DFT results

orthorhombic O3SmV (Pnma)
functional: r²SCAN+U
B0: 193 GPa

monoclinic ordered Sn0.5Ge0.5Te (P21/c)
functional: r²SCAN+rVV10
B0: 26 GPa

tetragonal Bi17CaMg18Na17Rh (P4mm)
functional: r²SCAN+rVV10
B0: 28 GPa

cubic Ca3OSb (Pm-3m)
functional: DFT (r2SCAN)
B0: 62 GPa